crystal	symmetry	system	method	remark	result
Si3H8(a) → SiH3SiHSiH3(a) + H(a) on Si-terminated t-WSi2(112) predosed to a coverage of 8.0 Cl atoms/nm²	-	cell cross-section 1.24 nm^2	r²SCAN+rVV10//rev-vdW-DF2	the same calculation in rev-vdW-DF2 missed its lab check on clean surfaces' barriers; the surface itself rearranges; the layer rearranges into a lower form than its reference; the layer has a lower arrangement that the search missed; counts from the reactant's rearranged layer; the top may be too high, as its layer is in a higher form than the reactant's; may include a further rebuilding of the surface	transition-state energy relative to the adsorbed reactant 1.68 eV
amorphous In-Ga-Zn-O (In:Ga:Zn = 1:1:4)	-	Zn atom (bonded to 4 O; 2.85 Å from the defect) at an O vacancy (charge +2; the missing O was bonded to 1 In, 1 Ga and 2 Zn; nearest metals Zn at 2.6 Å, In at 2.6 Å, Ga at 2.7 Å, Zn at 2.8 Å and Ga at 3.2 Å)	LAK on r²SCAN geometries	such values missed their lab check; a learned potential made the glass	QCC C_Q for Zn-67 -24.3 MHz
amorphous InGaZnO4 quenched at 3 K/ps	-	O atom (bonded to 2 In and 2 Ga; 2.53 Å from the defect) at an O vacancy (charge +2; the missing O was bonded to 2 In and 1 Ga; nearest metals In at 2.0 Å, Ga at 2.1 Å, Ga at 2.5 Å, In at 2.7 Å and Ga at 3.3 Å)	HSE06 on r²SCAN geometries	such values missed their lab check; a learned potential made the glass	NQCC C_Q for ¹⁷O -2.46 MHz
Mo	Im-3m	Cl-H pair (Cl on Mo's site and interstitial H), 108-site supercell, 3.29 Å apart, sharing 1 host neighbour, H beside 4 Mo	r2SCAN	not checked against measurements	binding energy (positive for attraction) 0.026 eV
orthorhombic rhodium silicide RhSi	Pnma, No. 62	gallium diffusing by the vacancy mechanism, Si-site species + V_Si pair, cell setting with b < a < c	RPBE on r²SCAN geometries	not checked against measurements	solute–vacancy binding enthalpy at 0 K (positive when the pair is bound) 0.11 eV
amorphous In-Zn oxide (In:Zn = 2:1)	-	In atom (with a share of the trapped electrons; neighbours O at 2.14, 2.15 and 2.22 Å; nearest metal Zn at 2.69 Å; 3.23 Å from the defect) at an O vacancy holding one H (charge -1; as H on metal; the missing O was bonded to 2 In and 2 Zn; nearest metals Zn at 2.1 Å, Zn at 2.2 Å, In at 2.5 Å, In at 2.5 Å and In at 3.2 Å)	LAK on r²SCAN geometries	such values missed their lab check, which had only other elements; a learned potential made the glass; the structure isn't a minimum in HSE06; it may ionize in a larger cell; metals trap two of the electrons, and in HSE06 such forms are almost never as stable as charge +1; includes a lasting rearrangement of the glass	nuclear quadrupole interaction constant C_Q(¹¹⁵In) 229 MHz; η_Q 0.87
acid–base equilibrium [Ce(C3H3O4)(H2O)7]³⁺ ⇌ H⁺ + [Ce(C3H3O4)(OH)(H2O)6]²⁺ in aqueous medium	-	ligand, in any protonation state: malonate	ωB97M-V/SMD//B3LYP-D4 with 12 explicit outer waters	this method missed its lab check; the method's mean absolute error on like measurements is 1.6 log units	ionisation constant pKa at 25 °C 1.9; standard reaction Gibbs energy at 25 °C 10.6 kJ mol⁻¹
the reaction Al(CH3)2* + NiCl2* → Al(CH3)2Cl* + NiCl* on Al-terminated NiAl(100)	-	-	harmonic transition-state theory on optB88-vdW//rev-vdW-DF2	the same calculation in rev-vdW-DF2 missed its lab check on barriers; close to its periodic image, so may depend on the cell's size; further bonds break past the saddle	log10 of the forward rate constant in s⁻¹ at 200 °C, per site at unit coverages 8.2; log10 of the forward rate constant in s⁻¹ at 300 °C, per site at unit coverages 9.0; log10 of the forward rate constant in s⁻¹ at 400 °C, per site at unit coverages 9.5; log10 of the reverse reaction rate per site in s⁻¹ at unit coverages and 300 °C 8.9